* amorphous InGaZnO4 of low density (4.75 g/cm³), O atom (bonded to 2 In and 1 Zn; 3.08 Å from the defect) at an O vacancy holding one H (charge +1; as H on metal; the missing O was bonded to 2 In and 1 Ga; nearest metals Ga at 1.7 Å, In at 2.0 Å, In at 2.4 Å, Ga at 3.3 Å and Zn at 3.8 Å): r2SCAN (remark: not checked against measurements; a learned potential made the glass; without the cell's charged background, about 0.2 eV higher per unit of positive charge; with the core hole its sign may differ) initial-state O 1s binding energy relative to the average for oxygen in the defect-free film 0.59 eV, defect-induced initial-state shift in the O 1s binding energy of the same atom 0.26 eV